ordered Mg0.25Cd0.75Te (space group Pmm2, No. 25), [001]–[010] shear strain: +2.4% by PET-OMat-S (machine-learned potential) → strain energy 1.123 meV atom⁻¹, σ_shear 0.426 GPa
brownmillerite Sr2In2O5, -1.6% uniaxial deformation along [100] by PBEsol → strain energy 1.274 meV atom⁻¹, axial stress under uniaxial loading (tensile positive) -1.648 GPa
Ni3Si (space group Pm-3m, No. 221), [110]–[001] shear strain: +2.25% by MACE-MPA-0 (machine-learned potential) → strain energy 2.230 meV atom⁻¹, σ_shear 2.947 GPa
Ca3PBr3 (space group Pm-3m, No. 221), uniaxial ε_[001] = -1.5%, ε_⊥ = 0 by PET-OMat-S (machine-learned potential) → strain energy 1.859 meV atom⁻¹, axial stress under uniaxial loading (tensile positive) -1.396 GPa
ordered CdS0.2Te0.8 (space group I-4, No. 82), [001]–[110] shear strain: +1.12% by AM05 → strain energy 0.259 meV atom⁻¹, σ_shear 0.230 GPa
HfRuIrAl (space group F-43m), -1% uniaxial strain along [111] by PBEsol → strain energy 1.534 meV atom⁻¹, axial stress under uniaxial loading (tensile positive) -3.175 GPa
AlSiP (space group P3m1, No. 156), (0001) in-plane biaxial strain of -4.5% by PBEsol+D3(BJ) → strain energy 53.74 meV atom⁻¹, avg. in-plane stress (+ = tension) -9.995 GPa
ZnS (space group P63mc), +1% uniaxial strain along [1-100] by PET-OMAD-S (machine-learned potential) → strain energy 0.559 meV atom⁻¹, axial stress under uniaxial loading (tensile positive) 0.936 GPa
YTeBr (space group Pmmn, No. 59), (001) biaxial strain, ε_∥ = +2%, ε_⊥ = 0 by PET-MAD-S 1.6+D3(BJ) (machine-learned potential) → strain energy 7.240 meV atom⁻¹, avg. in-plane stress (+ = tension) 1.603 GPa
orthorhombic HgO, (001) in-plane biaxial strain of +2% by LDA → strain energy 3.162 meV atom⁻¹, avg. in-plane stress (+ = tension) 1.842 GPa
Hg2Zn3S2Te3 (space group R3m), +1% biaxial strain in the (10-10) plane, other dimensions held by HSE06 → strain energy 2.101 meV atom⁻¹, avg. in-plane stress (+ = tension) 1.176 GPa
zinc-blende InN, -1% uniaxial deformation along [110] by WC → strain energy 0.642 meV atom⁻¹, axial stress under uniaxial loading (tensile positive) -1.287 GPa
ordered Cs0.5K0.5InPb (space group P4mm, No. 99), [100]–[001] shear strain: +2.25% by r2SCAN+rVV10 → strain energy 0.281 meV atom⁻¹, σ_shear 0.111 GPa
Mg2CuGaSe4 (space group I-42m, No. 121), +0.8% uniaxial deformation along [110] by PBEsol → strain energy 0.293 meV atom⁻¹, axial stress under uniaxial loading (tensile positive) 0.493 GPa
B3PAsSb (space group P3m1, No. 156), (0001) in-plane biaxial strain of -0.75% by r2SCAN → strain energy 1.839 meV atom⁻¹, avg. in-plane stress (+ = tension) -2.661 GPa
ordered Rb0.5Li0.5Br (space group Immm, No. 71), -1.5% uniaxial deformation along [100] by PBEsol → strain energy 0.499 meV atom⁻¹, axial stress under uniaxial loading (tensile positive) -0.350 GPa